Computed values

Crystal  Case  Method  Ge-Ge bond distance (bond to the leaving group) [Å]
first intermediate in the aqueous oxidation of the Ge-Ge bond of GeH(GeH3)(OH)-GeH3 (a cluster model of germanium) by H2SO5  3 further explicit waters, etchant at 1 mol/L, its parts already together, multistep oxidation; at this point: adduct  B3LYP-D4/C-PCM  2.441
intermediate in the aqueous oxidation of the Ge-Ge bond of Ge(OGeH3)3-GeH3 (a cluster model of germanium under its native oxide) by HO2⁻  3 further explicit waters, etchant at 1 mol/L, multistep oxidation; at this point: adduct  B3LYP-D4/C-PCM  2.448